{"compound": "O_i near the a-HfO₂/a-In₂O₃ interface", "system": "layer: amorphous In₂O₃, distance from interface 1: 6.8 Å, bonded atoms: 1 In + 2 O (charge +2), 4 In (charge -2)", "method": "TASK", "remark": "one site in one model; a metastable level in HSE06; the glass itself may hold the carrier; the defect moves or rebonds away from this site; the same calculation in HSE06 missed its lab check", "(+1/0) charge transition level above the a-In₂O₃ VBM [eV]": 0.34}